Calculated properties

single gas-phase pair of neutral H and Ti atoms, lowest electronic state found, unrestricted calculation by scalar-relativistic r²SCAN => net number of unpaired spins at a separation of 0.05 Å 5, net number of unpaired spins at a separation of 0.07 Å 5, net number of unpaired spins at a separation of 0.1 Å 5, net number of unpaired spins at a separation of 0.125 Å 5, net number of unpaired spins at a separation of 0.15 Å 5, net number of unpaired spins at a separation of 0.2 Å 3
single gas-phase pair of neutral N and Bi atoms, lowest electronic state found, unrestricted calculation by scalar-relativistic r²SCAN => net number of unpaired spins at a separation of 0.2 Å 2, net number of unpaired spins at a separation of 0.25 Å 2, net number of unpaired spins at a separation of 0.3 Å 2, net number of unpaired spins at a separation of 0.35 Å 2, net number of unpaired spins at a separation of 0.4 Å 2, net number of unpaired spins at a separation of 0.45 Å 2
single gas-phase pair of neutral Sn and Lu atoms, lowest electronic state found, unrestricted calculation by scalar-relativistic ωB97M-V (remark: unlike r2SCAN's) => net number of unpaired spins at a separation of 0.4 Å 1
single gas-phase pair of neutral Rb and Y atoms, lowest electronic state found, unrestricted calculation by scalar-relativistic PBE0 (remark: unlike r2SCAN's) => net number of unpaired spins at a separation of 0.3 Å 2, net number of unpaired spins at a separation of 1.2 Å 2, net number of unpaired spins at a separation of 1.3 Å 2, net number of unpaired spins at a separation of 1.4 Å 2, net number of unpaired spins at a separation of 1.5 Å 2
single gas-phase pair of neutral F and Ba atoms, lowest electronic state found, unrestricted calculation by scalar-relativistic Hartree-Fock (remark: unlike r2SCAN's) => net number of unpaired spins at a separation of 0.6 Å 3
an isolated pair of neutral Zn and Ba atoms, lowest electronic state found, spin-unrestricted by scalar-relativistic r²SCAN => net number of unpaired spins at a separation of 0.45 Å 4, net number of unpaired spins at a separation of 0.5 Å 4, net number of unpaired spins at a separation of 0.6 Å 4, net number of unpaired spins at a separation of 0.7 Å 2, net number of unpaired spins at a separation of 0.8 Å 2, net number of unpaired spins at a separation of 0.9 Å 2
an isolated pair of neutral N and V atoms, lowest electronic state found, spin-unrestricted by scalar-relativistic MP2 (remark: unlike r2SCAN's) => net number of unpaired spins at a separation of 0.45 Å 0.00, net number of unpaired spins at a separation of 0.5 Å 0.00, net number of unpaired spins at a separation of 1.4 Å 0.00
single gas-phase pair of neutral K and Ge atoms, lowest electronic state found, unrestricted calculation by scalar-relativistic CCSD(T) (remark: unlike r2SCAN's) => net number of unpaired spins at a separation of 0.3 Å 1, net number of unpaired spins at a separation of 0.5 Å 1